Computed values

NaAcSbH (P-6m2) | TASK | computed lowest direct bandgap: 1.617 eV
B4 zinc oxide | Tersoff (force field) | frequency of the lowest Γ-point optical mode (negative values denote imaginary frequencies): 115.8 cm⁻¹
ordered K0.5Rb0.5AgSe (P4mm) | DFT-HSE06 | crystal density: 4.980 g/cm^3 | avg. NN distance rNN: 3.007 Å | mean K–neighbor distance (9 nearest neighbors): 3.446 Å | mean Rb–neighbor distance (9 nearest neighbors): 3.498 Å
CaSiP2O8 (C2/m) | DFT-PBEsol (remark: without LO-TO splitting) | highest Γ-point phonon frequency: 1208 cm⁻¹
Mg3BeO4 (P6_3mc) | DFT-PBEsol | cell volume per atom: 10.5 Å³/atom
Mo2GaC MAX phase | DFT-HSE06 | cell volume per atom: 13.1 Å³/atom
ordered Zr0.5Ti0.5S2Br1.5Cl0.5 (P1) | MS0 (remark: doubtful: it includes the strain energy of another functional's geometry) | formation energy per atom: -1.24 eV per atom
CaBiN (Pmmn) | DFT-PBEsol | computed band gap: 0.00 eV
In2S2Te (I4_1md) | DFT-PBEsol | second-order elastic constant C44: 11.64 GPa | max. Γ phonon freq. (computed cell): 335.3 cm⁻¹ | νH: 0.235 | longitudinal wave velocity of the polycrystalline aggregate: 2.605 km/s | transverse sound velocity vt of the polycrystalline aggregate: 1.534 km/s | Debye temperature from elastic constants: 160.9 K
MnAl (Pm-3m), +2% biaxial strain in the (111) plane, other dimensions held | DFT (LDA) | net spin moment: 0.91 μB/atom
ordered In0.5Al0.5P0.25Sb0.5As0.25 (C2) | DFT-r2SCAN | frequency of the lowest Γ-point optical mode (negative values denote imaginary frequencies): 63.11 cm⁻¹
ordered Hg0.25Mg0.75S (P-4m2) | rSCAN | frequency of the lowest Γ-point optical mode (negative values denote imaginary frequencies): 36.89 cm⁻¹
Ca4LaB3O10 (Cm), external pressure of 10 GPa | GW (G₀W₀@HSE06) | computed band gap: 7.39 eV
Ca3ZnO4 (Cmmm) | r²SCAN+D3(BJ)-ATM | cell volume per atom: 12.6 Å³/atom
In2PSb (Cm) | DFT-PBEsol | formation energy per atom: -0.11 eV per atom
CaIn3 (Pm-3m) | HSEsol | bulk modulus K: 44 GPa
Sn2Si2Ge3C (Cmm2) | DFT-HSE06 | computed band gap: 0.00 eV
Ta2Pt (I4/mcm) | DFT-PBEsol | N(E) within ~0.2 eV of EF: 0.718 states/eV per atom | VRH shear modulus G: 111.6 GPa | Hill-averaged Young's modulus: 291.9 GPa | second-order elastic constant C11: 389.0 GPa | second-order elastic constant C12: 218.7 GPa | second-order elastic constant C13: 137.6 GPa
ZrAuCd4 (P6/mmm) | DFT-PBEsol | N(E) within ~0.2 eV of EF: 0.487 states/eV per atom
SrMgAg2In2 (P-3m1), +3% shear strain between [1-100] and [0001] | HISS+SOC | N(E) within ~0.2 eV of EF: 0.354 states/eV per atom | E_strain: 1.197 meV per atom | shearing stress (τ): 0.501 GPa
BaLaAgS3 (Cmcm) | OFR2 (remark: doubtful: it includes the strain energy of another functional's geometry) | formation energy per atom: -1.85 eV per atom
NbV5 (C2/m) | PBEsol+DMFT | maximum PM-phase persistent d-shell moment: 0.380 μB | max. d-shell μ_inst: 1.936 μB | ratio of the quasiparticle effective mass to the band mass: 1.349
TiGe3C4 (P3m1) | LMBJ | electron effective mass m*: 0.62 m_0
CsYBiH (P3m1), cell parameters taken from CsInBiH | r²SCAN+D3(BJ)-ATM | total (electronic + ionic) dielectric constant: 8.0